DFT results

Ca2CdAsSb (Cmc21); PET-MAD-S 1.6 (machine-learned potential); bulk modulus K 41 GPa
Ti3TeSe2 (C2/m); r2SCAN+D3(BJ); DOS within ~0.4 eV of E_F 0.662 states/eV per atom; ΔH_mix relative to TiTe (P4/nmm) and TiSe (P4/nmm) 11.64 meV per atom
B5N4P (I-4); mBEEF; hole effective mass (harmonic mean over directions) 0.551 m_e
SnGe5 (Cmc21), (110) surface plane, 12.3 Å thick hydrogen-passivated film; r²SCAN; IP 4.50 eV
Sr2Cu3Ga4Ge (P-4m2); WC; E_form -0.35 eV/atom
Mn2Pd6Ag (C2/m); PET-OMat-S (machine-learned potential) (remark: not the ground state); bulk modulus K 124 GPa
La2Ni2Ga (Cmmm), Ni_Ga^0, 30-atom supercell, referenced to the pure elements; MACE-MPA-0 (machine-learned potential); formation energy 1.05 eV
Ca3Al2O6 (I4/mmm), P substituting for O (next to 1 Al), 1 in 30; r²SCAN; net magnetic moment of the simulation cell (spin only) 1 Bohr magnetons; largest local magnetic moment (spin contribution) 0.398 Bohr magnetons
Ba3As (R-3m), (11-20) surface plane, 9.2 Å thick; r²SCAN; nearest-neighbor distance averaged over all atoms 3.433 angstrom; extent of the slab's atomic coordinates along the surface normal 6.903 angstrom; minimum nearest-neighbour distance 3.060 angstrom
Ce2O2S (P-3m1), (11-20) surface plane, 3.9 Å thick; MS0; electron affinity (EA) 1.69 eV
HfZr2CN2 (I4/mmm), (110) surface plane, 6.9 Å thick; HSE06; vacuum work function 2.46 eV
ScAgGa (P31m), H_i^0, 27-atom supercell, referenced to the pure elements; r²SCAN; formation energy -0.09 eV
CuCd2InSe4 (Cm), (010) surface, 8.4 Å film; PBEsol; E_surf 0.32 J/m²
MnPd5S (P4/mmm), Mg_Mn, site fraction 1/4; PBEsol+DMFT; maximum long-time d-shell magnetic moment in the paramagnetic phase 4.305 Bohr magnetons; maximum instantaneous local moment of a d shell 4.362 Bohr magnetons
La2Cu2O5 (Pbam), As_Cu, site fraction 1/8; r²SCAN (remark: doubtful: the result may have an error that comes from the set-up or the analysis); average distance from the dopant site to its 4 nearest neighbors 1.887 angstrom
Ca2IrPt3Si4 (C222), Zr substituting for Ca, 1 in 6; HSE06; substitution energy E_sub -0.09 eV
YAlCO (P63mc), (11-20) surface plane, 8.6 Å thick; r2SCAN+D3(BJ); IP 3.46 eV
tetragonal YNbO4 (I41/a); evGW@r2SCAN; calculated widest band gap in the vicinity of the Fermi level 6.535 eV; calculated E_gap (HOMO-LUMO) 6.535 eV [measured: YNbO4 (C2/c): band gap = 4.1 eV]
RhIr3 (Fmmm); SCAN+rVV10; atomic volume 13.5 Å^3/atom
In3AlAs4 (R-3m), Pb substituting for In (site 2 of 2), 1 in 12; BEEF-vdW; DOS within ~0.4 eV of E_F 0.486 states/eV per atom
HfGe2 (P6222), (0001) surface, 11.6 Å film; LDA (remark: doubtful: it includes the strain energy of another functional's geometry); E_surf 1.86 J/m²
NaMn3O6 (C2/m), P_O (site 1 of 2), site fraction 1/18; HSE06; calculated widest band gap in the vicinity of the Fermi level 1.031 eV; calculated E_gap (HOMO-LUMO) 0.740 eV; net magnetic moment of the simulation cell (spin only) 25 Bohr magnetons; largest local magnetic moment (spin contribution) 3.272 Bohr magnetons
hexagonal MnFeP (P-62m), P_Fe^0, 27-atom supercell, referenced to the pure elements; HSE06 (remark: doubtful: it includes the strain energy of another functional's geometry); formation energy 3.62 eV
B4P2AsSb (R3m), V_P^0 (site 2 of 2), supercell size: 72 atoms; r2SCAN+D3(BJ)-ATM; net magnetic moment of the simulation cell (spin only) 1.034 Bohr magnetons; largest local magnetic moment (spin contribution) 0.215 Bohr magnetons
η-Mn3N2 (I4/mmm); PBEsol+DMFT (remark: not the ground state); maximum long-time d-shell magnetic moment in the paramagnetic phase 4.091 Bohr magnetons; maximum instantaneous local moment of a d shell 4.212 Bohr magnetons
Po6Bi5AsSe3 (Cm); PET-MAD-S 1.6+D3(BJ) (machine-learned potential); VRH shear modulus G 16.24 GPa; Young's modulus E in the Hill approximation 41.47 GPa; highest Γ-point phonon frequency of the simulation cell 152.0 cm^-1; ΔH_mix relative to Po2As2Se (R-3m) and Po2Bi2Se (R-3m) 3.949 meV per atom; Poisson's ratio (Hill) 0.277
CuAgZnSiS2Te2 (C2); N12; atomic volume 23.1 Å^3/atom
Na4CdAs2 (R-3m), (11-20) surface plane, 7.7 Å thick; HISS; IP 4.05 eV
ZrTi2Te6 (P-31m), Ta_Ti, site fraction 1/6; HSE12s; DOS within ~0.4 eV of E_F 0.270 states/eV per atom
ZnMoF6 (R-3), (11-20) surface, 5.2 Å film; HSE12s; electron affinity (EA) 4.14 eV
PtCu2Al2 (P3m1), (11-20) surface plane, 4.1 Å thick; HISS+SOC; vacuum work function 4.48 eV
wolframite-type ScTaO4 (P2/c), Ag_Sc, 25% Ag-doped; HSE06; calculated widest band gap in the vicinity of the Fermi level 2.986 eV; calculated E_gap (HOMO-LUMO) 1.640 eV; net magnetic moment of the simulation cell (spin only) 2 Bohr magnetons; largest local magnetic moment (spin contribution) 0.881 Bohr magnetons